PET-OMat-S (machine-learned potential) run on L10 PtFe (#123) finished: energy relative to the CsCl type structure = -172.6 meV/atom
SevenNet-0 (machine-learned potential) run on rhombohedral FeNi intermetallic (#166) finished: energy relative to the CsCl type structure = -45.76 meV/atom